Computed values

Formula & Symmetry & System & Theory & Remark & Peak drift velocity v$_{p}$ of electrons [10⁷ cm/s] & Field strength at which the electron drift velocity rises to 90% of its maximum [kV/cm] & Field strength at which the electron drift velocity v$_{d}$ peaks [kV/cm] & Drop in electron drift velocity from its peak to its value at twice the peak field [%] & v$_{drift}$ (electrons, F = 100 kV/cm) [10⁷ cm/s] & Mean electron energy ⟨E⟩ (F = 100 kV/cm) [eV] \\
\hline
CuCd3AlTe5 & P1 & bands: hse06, direction: fastest, kelvin: 300, field: 100, length: 50 & ensemble Monte Carlo (on r2SCAN's valleys corrected by HSE06) & - & 1.41 & 9.9 & 13 & 32 & 0.50 & 0.862 \\
tetragonal MgInGaSnP$_{4}$ & #82 & bands: hse06, direction: fastest, kelvin: 300, field: 100, length: 50, height: 0.49 & ensemble Monte Carlo (on r2SCAN's valleys corrected by HSE06, with an input set by hand) & with an input chosen by hand & 2.05 & 14 & 20 & 29 & 0.91 & 0.634 \\